At the HSE06 level, Zn at the Si position in β-silicon nitride in P63/m (charge q = 0, electron spin 1, symmetry ≈ Cs) shows a net spin on all the N atoms of 1.97 electrons, a net spin on all the Si atoms of 0.00 electrons and a net spin on all the Zn atoms of 0.02 electrons.

At the DD-PBE0 on HSE06 geometries level, a vacancy on the Si sublattice in orthorhombic disilicon dinitride oxide in Cmc21 (spin-1/2 center with charge -3 and roughly C1 symmetry) shows a net spin on all the N atoms of 0.96 electrons, a net spin on all the O atoms of 0.01 electrons and a net spin on all the Si atoms of 0.03 electrons.